{"formula": "polar orthorhombic (Pca21) ZrO2 with Ca on 3.12% of the cation sites and compensating vacancies on 1.56% of the O sites", "case": "(111) film at +3% biaxial strain, one quasi-random Zr31CaO63 cell, uniform polarization reversal through the tetragonal structure", "xc": "HSE06 on r²SCAN+rVV10 geometries", "remark": "not checked against measurements; the tetragonal structure is distorted; the reversed state isn't stable", "barrier to reach the tetragonal phase [meV per formula unit]": 10.1}
{"formula": "Ti substituting for one Mo atom in the first layer of the Mo(100) surface", "xc": "RPBE on rescaled rev-vdW-DF2 geometries", "remark": "the same calculation in rev-vdW-DF2 missed its lab check on pure metals; a whole plane shifted sideways, so it may depend on the slab's size", "substitution energy E_sub (Ti on the Mo site, elemental solid reference states) [eV]": -0.95, "energy of the impurity at this site relative to the same kind of site 4.6 Å deep (negative means more stable here) [eV]": -0.44}